- tetragonal As4 Cd1 In2 Sn1 (space group #121): r2SCAN K<sub>0</sub> 56 GPa